| compound | space group | case | theory | remark | result |
|---|---|---|---|---|---|
| In3Al3PAs5 | R3 | Sn substituting for Al (site 3 of 3), 1 in 6 | DFT-HSE06 | doubtful | net spin moment of the cell 0.998 μB |
| CsInBr3 | P-1 | (001) slab, 8.7 Å thick film | DFT-r2SCAN | - | ionization potential 5.95 eV |